Calculated properties

gaseous BMe2(acac)⁻, doublet, anion of: (acetylacetonato)dimethylborane by ωB97X-D3(BJ) -> θ_O-B-O 109 deg